Computed values

(benzene)(1,3-cyclohexadiene)ruthenium adsorbed on methylated amorphous SiO2 (a model of SiOCH), with 2.8 Si-CH3 and 1.4 OH per nm² (1.45 nm² cell) was studied in r2SCAN+rVV10 (remark: one patch of a glass that a learned potential made; the slab may have a lower form), where its minimum Ru(molecule)–H(surface) distance equals 2.67 Å and its Bader charge of the adsorbate equals 0.05 e. Bis(ethylcyclopentadienyl)ruthenium adsorbed on wurtzite CoO(0001) with 5.7 bridging OH per nm² (a model of cobalt's native oxide) (1.40 nm² cell) was studied in r2SCAN+rVV10, where its minimum Ru(molecule)–H(surface) distance equals 2.66 Å and its Bader charge of the adsorbate equals 0.00 e. Within r2SCAN+rVV10, (1-ethyl-1,4-cyclohexadiene)(ethylbenzene)ruthenium adsorbed on β-Si3N4(0001) surface terminated with 6.0 OH nm⁻² and 6.0 NH nm⁻² (1.50 nm² cell) (remark: the slab has a lower form) is found to have a minimum Ru(molecule)–H(surface) distance of 2.47 Å, a maximum Ru-C bond strain in the molecule on adsorption of 4 % and a Bader charge of the adsorbate of 0.08 e. Within r2SCAN+rVV10, bis(ethylcyclopentadienyl)ruthenium adsorbed on a full inhibitor layer of butanethiol (bound by BuSH + OH* → C4H9S* + H2O; 3.3 per nm²), less one molecule per cell, on amorphous HfO2 with 6.7 OH per nm² (1.19 nm² cell) (remark: one patch of a glass that a learned potential made) is found to have a minimum Ru(molecule)–H(surface) distance of 2.86 Å, a h(Ru) of the precursor above the uppermost heavy atom of the unperturbed layer of 0.0 Å and a Bader charge of the adsorbate of 0.02 e.